Calculated properties

scalar-relativistic ωB97M-V gives the Ca–Lu pair (neutral atoms, isolated) (lowest-lying state found, measured from the free-atom dissociation limit) (remark: not checked against measurements) an interatomic potential at 0.7 Å of 591.1 eV, an interatomic potential at 0.8 Å of 356.4 eV, an interatomic potential at 0.9 Å of 220.6 eV, an interatomic potential at 1 Å of 141.1 eV, an interatomic potential at 1.1 Å of 92.64 eV and an interatomic potential at 1.2 Å of 62.43 eV.